[r2SCAN] 4H-silicon carbide (P6_3mc), fluorine–scandium defect pair (F_C–Sc_Si), polytype 4H, defect charge +2, positions: C (4-fold Si coordination, 1.88-1.90 Å) and Si (4-fold C coordination, 1.88-1.89 Å) (remark: such values missed their lab check): defect-induced change in the 2p binding energy of one silicon atom 2.4 Å from the center of the defect (initial-state model, relative to the perfect crystal) = 1.87 eV, defect-induced change in the 1s binding energy of one carbon atom 2.6 Å from the center of the defect (initial-state model, relative to the perfect crystal) = -0.09 eV, defect-induced change in the 1s binding energy of one carbon atom 2.7 Å from the center of the defect (initial-state model, relative to the perfect crystal) = -0.13 eV, initial-state Si 2p core-level binding-energy shift relative to the perfect crystal (single atom 2.7 Å from the defect center, lower value of the 2 inequivalent sites at that distance) = 1.76 eV, Si 2p BE shift vs. defect-free bulk in the initial-state approximation (single atom 2.7 Å from the defect centre, higher-valued of 2 environments at this distance) = 1.82 eV, defect-induced change in the 1s binding energy of one carbon atom 2.8 Å from the center of the defect (initial-state model, relative to the perfect crystal) = -0.17 eV
[r2SCAN] silicon-I, bismuth–bismuth defect pair (Bi_Si–Bi_Si), q = 0 (remark: such values missed their lab check; one k-point can split like atoms by about 0.3 eV; the frozen core may make Si's shifts 10 to 20% too large): ΔEB(Si 2p) relative to the perfect crystal (initial state, mean of 3 atoms 4.8 Å from the defect centre) = 0.09 eV, ΔEB(Si 2p) relative to the perfect crystal (initial state, mean of 3 atoms 6.3 Å from the defect centre) = -0.13 eV